Ti2GeN (P63/mmc, #194) by r²SCAN → unscreened plasma energy of free electrons 5.21 eV, least unscreened plasma energy over polarisations 3.54 eV, lowest plasmon 16.22 eV, sunlight absorbed by an opaque piece 40 %, daylight through a 10 nm film 23 %, width of hyperbolic range 0.00 eV
Dy(IO3)3·2H2O (P-1, #2) by r2SCAN+rVV10 (remark: 4f levels left out) → gap slope with pressure -81.4 meV/GPa, calculated gap slope with log volume 2.53 eV, calculated least direct gap slope with log volume 2.29 eV, hydrostatic bulk modulus 31.0 GPa
Zn3Ba4 (I4/mmm, #139) by r2SCAN+rVV10 → width of hyperbolic range 0.00 eV, mean interband ε2 from 800 to 2500 nm 30
Cs5OBrCl2 (Immm, #71) by r2SCAN+rVV10 → distance to the next valence band 0.80 eV
ScCuLa2S5 (Cmc21, #36) by r2SCAN shifted to the HSE06 gap → calculated onset above band gap 0.40 eV, onset of direct absorption at 10 per μm 1.44 eV, direct absorption at 589 nm 5.5 per μm, efficiency of an ideal solar cell 0.5 μm thick by direct absorption 21.5 %
La(SeO4)Cl (C2/m) by r²SCAN → mean Bader basin volume (La) 18.7 Å³, mean Bader basin volume (Se) 8.2 Å³, mean Bader basin volume (Cl) 31.4 Å³, mean Bader basin volume (O) 16.6 Å³
C8H6N4OS (P-1, #2) by r2SCAN+rVV10 shifted to the HSE06 gap → refractive index at 589 nm (at 36° from c) 1.74, refractive index at 589 nm (at 46° from b) 1.90, refractive index at 589 nm (at 28° from a) 1.95
GaTi4P (P4/mcc, #124) by r²SCAN → shear modulus 98.9 GPa, Young's modulus 241 GPa, Poisson ratio 0.22, density 5.24 g/cm³, hydrostatic bulk modulus 143 GPa, universal anisotropy index 0.20